Simulation summary

formula	symmetry	theory	remark	onset of direct absorption at 1 per μm [eV]	calculated onset above band gap [eV]	onset of direct absorption at 10 per μm [eV]	direct absorption at 589 nm [per μm]	efficiency of an ideal solar cell 0.5 μm thick by direct absorption [%]
Zn3Co2Al4O12	No. 12	r2SCAN+U shifted to the HSE06 gap	-	4.60	0.19	4.97	0.00	0.0
Ca5Al2Si2N8	No. 60	r2SCAN shifted to the HSE06 gap	-	4.27	0.26	4.75	0.00	0.0
Rb3SmTm2S6	C2/m	r2SCAN+rVV10 shifted to the HSE06 gap	4f levels left out	3.86	0.67	3.94	0.00	0.2
C18H10Cl2N2	No. 14	r2SCAN+rVV10 shifted to the HSE06 gap	-	2.91	0.06	2.95	0.00	5.5
BaSnNb2O8	C2/m	r2SCAN shifted to the HSE06 gap	-	6.11	0.30	6.32	0.00	0.0
Rb2GeO3	No. 14	r2SCAN shifted to the HSE06 gap	-	5.14	0.34	6.04	0.00	0.0
NaSrInCl6	No. 163	r2SCAN+rVV10 shifted to the HSE06 gap	-	5.01	0.06	5.41	0.00	0.0
K3TiBr6	No. 14	r2SCAN+U+rVV10 shifted to the HSE06 gap	-	2.77	0.05	4.06	0.00	1.9
C15H14N2OS2	No. 2	r2SCAN+rVV10 shifted to the HSE06 gap	-	2.95	0.00	3.12	0.00	4.6
BaAuF4	No. 140	r2SCAN shifted to the HSE06 gap	-	3.07	0.09	3.07	0.00	0.8
CsK2Mo3F12	R-3m	r2SCAN+U shifted to the HSE06 gap	-	4.40	0.93	7.36	0.00	0.1
TmScO2Se	P21/m	r2SCAN shifted to the HSE06 gap	4f levels left out	3.79	0.47	4.36	0.00	0.2
CaMn2(P2O7)2	P1	r2SCAN+U shifted to the HSE06 gap	-	3.05	0.00	3.33	0.00	4.0
zabuyelite (Li2CO3)	C2/c	r2SCAN shifted to the HSE06 gap	-	7.65	0.44	8.44	0.00	0.0
MnP2O7	No. 14	r2SCAN+U shifted to the HSE06 gap	-	3.70	0.00	3.84	0.00	0.5
K2BrF8	No. 12	r2SCAN shifted to the HSE06 gap	-	4.17	0.25	4.89	0.00	0.0
Li2InRhO4	P2/m	r2SCAN shifted to the HSE06 gap	-	3.78	0.57	4.15	0.00	0.4
BiWO4F	C2/m	r2SCAN shifted to the HSE06 gap	-	5.51	0.13	5.62	0.00	0.0
Cd3In2Br8	C2/m	r2SCAN+rVV10 shifted to the HSE06 gap	-	3.15	0.11	3.56	0.00	2.9
K4RaU3O12	No. 166	r2SCAN shifted to the HSE06 gap with spin–orbit coupling	-	3.71	0.27	4.46	0.00	0.6
KVO2Cl	No. 11	r2SCAN+U shifted to the HSE06 gap	-	3.65	0.13	4.03	0.00	0.6
Ca4Mn3O3(BO3)3(CO3)	P63	r2SCAN+U shifted to the HSE06 gap	-	3.56	0.22	4.04	0.00	1.0
Na2PO2N	No. 36	r2SCAN shifted to the HSE06 gap	-	6.68	1.38	7.52	0.00	0.0
KCoC4O4	No. 15	r2SCAN shifted to the HSE06 gap	-	5.00	0.01	5.05	0.00	0.0
SrNiF4	Cmcm	r2SCAN+U shifted to the HSE06 gap	-	6.48	0.12	6.97	0.00	0.0
Cd(SeH)Br	No. 12	r2SCAN+rVV10 shifted to the HSE06 gap	-	3.38	0.27	4.07	0.00	1.6
ErTmO2S	No. 156	r2SCAN shifted to the HSE06 gap	4f levels left out	4.80	0.63	5.64	0.00	0.0
FrK3S2	No. 26	r2SCAN+rVV10 shifted to the HSE06 gap	-	3.38	0.28	4.24	0.00	1.8
Li4PtGeO6	C2	r2SCAN shifted to the HSE06 gap	-	4.57	0.23	4.68	0.00	0.0
Rb2ReO2F4	No. 12	r2SCAN shifted to the HSE06 gap	-	3.41	0.01	5.81	0.00	0.2
Fr5Rb3H8	No. 166	r2SCAN+rVV10 shifted to the HSE06 gap	-	2.97	0.12	3.71	0.00	5.1
SiBr2F10	No. 14	r2SCAN+rVV10 shifted to the HSE06 gap	-	5.31	0.28	6.20	0.00	0.0